Simulation summary

According to rVV10, trigonal Nb2CSe2 (P-3m1, no. 164) has an electronic density of states near the Fermi level (within about 0.2 eV) of 0.225 states/eV per atom.

According to SCAN, Ag2CuF4 (Cmce) (+1% biaxial strain in the (001) plane, other dimensions held) has a largest local spin magnetic moment μ_spin of 0.742 μ_B.

At the rev-vdW-DF2 level, cubic tetrafluorogermane (I-43m, no. 217) shows a Voigt–Reuss–Hill shear modulus of 4.19 GPa, a Hill-averaged Young's modulus of 11.08 GPa, a second-order elastic constant C11 of 12.62 GPa, a second-order elastic constant C12 of 9.36 GPa and a second-order elastic constant C44 of 7.71 GPa.

At the PBEsol level, tetragonal W8Nb (I4/mmm, no. 139) shows a volume per atom of 15.9 Å^3/atom.

According to r2SCAN, trigonal ZnEu2H6 (P-3m1, no. 164) has an electronic density of states near the Fermi level (within about 0.2 eV) of 0.040 states/eV per atom, a spin polarization P close to the Fermi level of 78.92 % and a largest local spin magnetic moment μ_spin of 6.550 μ_B.

At the HSE06 level, BaGa2B2O7 (Cmcm) (-3% biaxial strain in the (001) plane) shows a distance from Ba to its farthest first-shell neighbor of 2.693 Å and a relative change in the (001) interplanar spacing of 2.305 %.

At the PET-OMat-S (machine-learned potential) level, trigonal Co3MnSc2 (P-3m1, no. 164) shows a volume per atom of 14.0 Å^3/atom.

At the MACE-MPA-0 (machine-learned potential) level, Mg5Hf3 (I4/mmm) shows a lowest zone-centre optic mode frequency (negative when imaginary) of 76.19 1/cm.

At the HSE06 level, orthorhombic Cu3Pt6WMo2 (Cmmm, no. 65) (ε_biax = +2% in the (001) plane, all other strains zero) shows a computed band gap of 0.00 eV.

At the r²SCAN+rVV10 level, rhombohedral AuYSTe (R-3m, no. 166) shows a heat of formation of -1.28 eV per atom.

At the PBEsol level, trigonal YLi2NaP2 (P-3m1, no. 164) (same cell size and shape as NaLi2AcP2) shows a ⟨dNN⟩ of 2.698 Å and a ⟨dNN⟩ (Y site, 6-fold coordination) of 2.975 Å.

At the r2SCAN level, KCO2H (Cmcm) shows an average electron effective mass of 2.01 m_0.

At the mBEEF level, orthorhombic Lu2MgO4 (Cmce, no. 64) (remark: doubtful: it includes the strain energy of another functional's geometry) shows a heat of formation of -3.39 eV per atom.

Experiment gives unstrained Bi2Se3 (tetradymite, R-3m) a band gap of 0.27 eV (298 K). According to PBE0-1/3, orthorhombic bismuth triselenide (+2.25% [010]/[001] shear strain) has a computed direct gap Eg,dir of 2.635 eV.

At the HSE06+D3 level, triclinic C3Se8 (P-1, no. 2) shows a computed band gap of 1.95 eV.

According to BEEF-vdW, orthorhombic Ge3SeTe2 (Pmmn, no. 59) has a heat of formation of -0.11 eV per atom.